First-principles data

At the DFT-r2SCAN level, Zr3ZnIn2 intermetallic (P4/mmm, tetragonal) shows a nearest-neighbour Zr–Zn distance of 2.90 Å, a NN In–In separation of 3.12 Å and a NN Zr–Zr separation of 3.12 Å. At the r2SCAN+rVV10 level, Y2Sc2BiSb (yttrium scandium bismuth antimonide) (I4mm, tetragonal) shows an absorptive part of the interband relative permittivity at 0.5 eV of 17, an absorptive part of the interband relative permittivity at 0.75 eV of 13, an absorptive part of the interband relative permittivity at 1 eV of 20, an absorptive part of the interband relative permittivity at 1.25 eV of 17, an absorptive part of the interband relative permittivity at 1.5 eV of 12 and an absorptive part of the interband relative permittivity at 2 eV of 7.7.